First-principles data

r2SCAN+rVV10 gives RbBiO2 (C2/c) a net magnetic moment μ of 0.00 Bohr magnetons per atom.

r2SCAN meta-GGA predicts that Ca3YO4 (R-3m) has a net magnetic moment μ of 0.00 Bohr magnetons per atom.

GGA-PBEsol gives Cu2ZnAl (P-3m1) a net magnetic moment μ of 0.00 Bohr magnetons per atom.

GGA-PBEsol predicts that V3W (R-3m) has a net magnetic moment μ of 0.00 Bohr magnetons per atom.

r2SCAN meta-GGA gives LiN (Pnma) a net magnetic moment μ of 0.00 Bohr magnetons per atom.

r2SCAN+rVV10 predicts that InAlTe2I2 (Pc) has a net magnetic moment μ of 0.00 Bohr magnetons per atom.

r2SCAN meta-GGA gives Ca2Pd3Zn (R-3m) a net magnetic moment μ of 0.00 Bohr magnetons per atom.

r2SCAN+rVV10 predicts that LaIr4Sn2GeSb9 (P1) has a net magnetic moment μ of 0.00 Bohr magnetons per atom.

r2SCAN+U predicts that HfMoO4 (C2/m) has a net magnetic moment μ of 0.00 Bohr magnetons per atom.

r2SCAN+rVV10 predicts that Ag2VO2(AsO4) (P-1) has a net magnetic moment μ of 0.00 Bohr magnetons per atom.

r2SCAN+U+rVV10 gives CuNOF4 (I4cm) a net magnetic moment μ of 0.00 Bohr magnetons per atom.

r2SCAN+U predicts that Ba6Mn5O15 (R32) has a net magnetic moment μ of 0.00 Bohr magnetons per atom.

r2SCAN+rVV10 gives SnBi8Se (R3m) a net magnetic moment μ of 0.00 Bohr magnetons per atom.

r2SCAN meta-GGA gives YTh2H6 (Immm) a net magnetic moment μ of 0.00 Bohr magnetons per atom.

r2SCAN meta-GGA gives Cu3VTe4 (I-4c2) a net magnetic moment μ of 0.00 Bohr magnetons per atom.

r2SCAN+rVV10 gives Li2Cd5SiTe8 (I-4m2) a net magnetic moment μ of 0.00 Bohr magnetons per atom.

GGA-PBEsol predicts that NbMoGa6 (P4/mmm) (remark: the magnetic order is undecided) has a net magnetic moment μ of 0.06 Bohr magnetons per atom.

r2SCAN meta-GGA predicts that half-Heusler TiPdSn has a net magnetic moment μ of 0.00 Bohr magnetons per atom.

r2SCAN+rVV10 gives LuZr2Ti3CuTe2 (Amm2) (remark: the magnetic order is undecided) a net magnetic moment μ of 0.00 Bohr magnetons per atom.

r2SCAN meta-GGA predicts that ordered CaTa0.5Nb0.5O2F (Pm) has a net magnetic moment μ of 0.00 Bohr magnetons per atom.

r2SCAN meta-GGA gives BeB2O4 (Cc) a net magnetic moment μ of 0.00 Bohr magnetons per atom.

r2SCAN meta-GGA predicts that Ru3Ge4Sb3 (Im-3m) has a net magnetic moment μ of 0.00 Bohr magnetons per atom.

r2SCAN+rVV10 predicts that ordered Sn0.5Ge0.5S (P21/m) has a net magnetic moment μ of 0.00 Bohr magnetons per atom.

r2SCAN+U gives Sr3MnV2O8 (P21) a net magnetic moment μ of 0.00 Bohr magnetons per atom.